DFT results

gaseous IrHF3⁻, triplet, anion of: trifluorohydridoiridium | ωB97X-D3(BJ) | distance between the iridium and hydrogen atoms: 1.605 Å | distance from the Ir centre to the nearest ligand F atom: 1.875 Å | longest Ir(center)–F(ligand) distance: 2.024 Å | smallest F–Ir–F valence angle: 91 degrees | widest angle at iridium between two Ir–F bonds: 178 degrees | narrowest F–Ir–H angle: 89 degrees
gas-phase ligand-exchange reaction IrCl3 + AlH3 → IrHCl2 + AlH2Cl | ωB97X-D3(BJ) | r_Ir–H (new bond in product 1): 1.54 Å | Mayer's bond order for the new iridium-hydrogen bond in the first-listed product: 0.98 | q_Hirshfeld(Ir) in product 1: 0.21 e | newly formed Al–Cl bond distance in product 2: 2.10 Å | Al–Cl Mayer bond order in the second product (new bond): 1.18 | q_Hirshfeld(Al) in product 2: 0.52 e
transition state of the gas-phase ligand metathesis of IrH(CO)4 with SiH2Cl2 yielding IrCl(CO)4 and SiH3Cl, singlet-state reaction | ωB97X-D3(BJ) | r(Ir–H) for the bond being broken: 2.30 Å | order of the breaking iridium-hydrogen bond from Mayer analysis: 0.07 | r(Si–Cl) for the bond being broken: 2.56 Å | order of the breaking silicon-chlorine bond from Mayer analysis: 0.45 | forming Ir–Cl bond length: 3.06 Å | MBO(Ir···Cl) for the bond being formed: 0.20
gaseous IrHF3⁺, singlet, cation of: trifluorohydridoiridium | ωB97X-D3(BJ) | distance between the iridium and hydrogen atoms: 1.521 Å | center–ligand internuclear distance R(Ir–F): 1.782 Å | fluorine–iridium–fluorine angle: 120 degrees | angle F-Ir-H: 93 degrees
gas-phase abstraction reaction of IrH(CO)4 with OH to give Ir(CO)4 and H2O | ωB97X-D3(BJ) | d(Ir-H) for the reacting bond of reactant 1: 1.62 Å | Mayer's bond order for the reacting iridium-hydrogen bond in the first-listed reactant: 0.76 | Hirshfeld charge of Ir in the first reactant: -0.02 e
IrH(CO)4 + SiH2 → Ir(SiH3)(CO)4 (insertion, gas phase) | ωB97X-D3(BJ) | r(Ir···H) in the product (cleaved bond): 3.29 Å | Mayer bond order of the broken Ir-H bond in the product: 0.00 | length of the new iridium–silicon bond in the reaction product: 2.44 Å | Mayer bond index for the Ir-Si bond formed in the product: 0.76 | length of the new silicon–hydrogen bond in the reaction product: 1.49 Å | Mayer bond index for the Si-H bond formed in the product: 0.95
gas-phase silylation reaction IrH(CO)4 + Si2H6 → Ir(SiH3)(CO)4 + SiH4 | ωB97X-D3(BJ) | d(Ir-H) for the reacting bond of reactant 1: 1.62 Å | Mayer's bond order for the reacting iridium-hydrogen bond in the first-listed reactant: 0.76 | Hirshfeld charge of Ir in the first reactant: -0.02 e | length of the reacting Si–Si bond in the second reactant: 2.33 Å | MBO(Si–Si) for the reacting bond in the second reactant: 0.95 | Hirshfeld atomic charge of Si at the reaction center in reactant 2: 0.2 e
gaseous IrH(PF3)3⁺, doublet, cation of: hydridotris(trifluorophosphine)iridium | ωB97X-D3(BJ) | distance between the iridium and hydrogen atoms: 1.626 Å | distance from the Ir centre to the nearest ligand P atom: 2.275 Å | longest Ir(center)–P(ligand) distance: 2.307 Å | narrowest H–Ir–P angle: 81 degrees | maximum H–Ir–P valence angle: 179 degrees | smallest P–Ir–P valence angle: 98 degrees
gas-phase ligand-exchange reaction IrCl(CO)3 + BH3 → IrH(CO)3 + BH2Cl | ωB97X-D3(BJ) | r_Ir–H (new bond in product 1): 1.65 Å | Mayer's bond order for the new iridium-hydrogen bond in the first-listed product: 0.78 | q_Hirshfeld(Ir) in product 1: -0.10 e
gas-phase ligand exchange Ir(CH2CHCHCH2)Cp + AlH3 → IrH(CH2CHCHCH2) + AlH2Cp | ωB97X-D3(BJ) | r_Ir–H (new bond in product 1): 1.64 Å | Mayer's bond order for the new iridium-hydrogen bond in the first-listed product: 0.93 | q_Hirshfeld(Ir) in product 1: 0.12 e | newly formed Al–C bond distance in product 2: 2.23 Å | Al–C Mayer bond order in the second product (new bond): 1.88 | q_Hirshfeld(Al) in product 2: 0.40 e
gas-phase abstraction pathway from IrH(CO)4 + H to Ir(CO)4 + H2 | ωB97X-D3(BJ) | d(Ir-H) for the reacting bond of reactant 1: 1.62 Å | Mayer's bond order for the reacting iridium-hydrogen bond in the first-listed reactant: 0.76 | Hirshfeld charge of Ir in the first reactant: -0.02 e